Simulation summary

Formula	Symmetry	System	Method	Result
HfTiN₂O	I4mm, #107	-	GGA-PBEsol	bulk modulus 167 GPa
HfNb₂Si₂C₅	P3m1, #156	-	r2SCAN meta-GGA	E_form -0.09 eV/atom
Mo₃Ru₃Ga₂	R3m, #160	+3% biaxial strain in (0001), no Poisson relaxation	optB86b-vdW	calculated E_gap 0.00 eV
CoIn₂	Fm3̄m, #225	lattice parameters set to PdIn₂ values	DFT-LDA	density of states within about 0.2 eV of the Fermi energy 0.897 states/eV per atom; average Fermi velocity 4.668 10⁵ m/s; largest on-site spin moment 0.000 μB